HfSiO4 [I41/amd], Be migration by the interstitial mechanism, path: the lowest for long-range travel along one line, charge +2 / PBEsol (remark: not checked against measurements) / lowest principal value of the saddle's elastic dipole less the ground state's orientation average (positive if it expands the crystal) -2.4 eV / middle principal value of the saddle's elastic dipole less the ground state's orientation average (positive if it expands the crystal) 0.3 eV / highest principal value of the saddle's elastic dipole less the ground state's orientation average (positive if it expands the crystal) 3.6 eV
wurtzite BeO [P63mc], Ti migration by the interstitial mechanism, path: the lowest for long-range travel within one plane, charge +2 / HSE06 (remark: the supercell may bias an open shell's anisotropy; not checked against measurements) / lowest principal value of the saddle's elastic dipole less the ground state's orientation average (positive if it expands the crystal) -8.0 eV / middle principal value of the saddle's elastic dipole less the ground state's orientation average (positive if it expands the crystal) -0.4 eV / highest principal value of the saddle's elastic dipole less the ground state's orientation average (positive if it expands the crystal) 6.6 eV
W [Im-3m], V_W-mediated Zr_W diffusion, path: the lowest for long-range travel / r2SCAN (remark: the same calculation in PBEsol missed its lab check) / lowest principal value of the saddle's elastic dipole less the ground state's orientation average (positive if it expands the crystal) -4.5 eV / middle principal value of the saddle's elastic dipole less the ground state's orientation average (positive if it expands the crystal) 3.2 eV / highest principal value of the saddle's elastic dipole less the ground state's orientation average (positive if it expands the crystal) 5.5 eV
3C-SiC [F-43m], S hopping between interstitial positions, path: the lowest for long-range travel, charge +2 / r2SCAN (remark: not checked against measurements) / lowest principal value of the saddle's elastic dipole less the ground state's orientation average (positive if it expands the crystal) -14.6 eV / middle principal value of the saddle's elastic dipole less the ground state's orientation average (positive if it expands the crystal) -6.3 eV / highest principal value of the saddle's elastic dipole less the ground state's orientation average (positive if it expands the crystal) 9.2 eV
wurtzite ZnO [P63mc], Be migration by the vacancy mechanism, path: the lowest for long-range travel, on Zn's site, paired with a vacancy of Zn, charge -2 / r2SCAN (remark: a rival form or path lies close; not checked against measurements) / lowest principal value of the saddle's elastic dipole less the ground state's orientation average (positive if it expands the crystal) 5.6 eV / middle principal value of the saddle's elastic dipole less the ground state's orientation average (positive if it expands the crystal) 6.8 eV / highest principal value of the saddle's elastic dipole less the ground state's orientation average (positive if it expands the crystal) 8.8 eV
zircon (ZrSiO4), Au hopping between interstitial positions, path: the lowest for long-range travel along one line, charge -1 / r2SCAN (remark: a rival form or path lies close; not checked against measurements) / lowest principal value of the saddle's elastic dipole less the ground state's orientation average (positive if it expands the crystal) -2.7 eV / middle principal value of the saddle's elastic dipole less the ground state's orientation average (positive if it expands the crystal) -0.7 eV / highest principal value of the saddle's elastic dipole less the ground state's orientation average (positive if it expands the crystal) 8.8 eV
CuAu-I ordered InGaAs2, S hopping between interstitial positions, an ordered alloy, path: the lowest for long-range travel within one plane, charge 0 / PBEsol (remark: a rival form or path lies close; not checked against measurements) / lowest principal value of the saddle's elastic dipole less the ground state's orientation average (positive if it expands the crystal) -5.7 eV / middle principal value of the saddle's elastic dipole less the ground state's orientation average (positive if it expands the crystal) -0.8 eV / highest principal value of the saddle's elastic dipole less the ground state's orientation average (positive if it expands the crystal) 7.6 eV
rhombohedral perovskite LaAlO3, K hopping between interstitial positions, path: the lowest for long-range travel, charge +1 / HSE06 (remark: rough, as the host's stress is far from linear; a rival form or path lies close; not checked against measurements) / lowest principal value of the saddle's elastic dipole less the ground state's orientation average (positive if it expands the crystal) -7.1 eV / middle principal value of the saddle's elastic dipole less the ground state's orientation average (positive if it expands the crystal) 4.3 eV / highest principal value of the saddle's elastic dipole less the ground state's orientation average (positive if it expands the crystal) 21.5 eV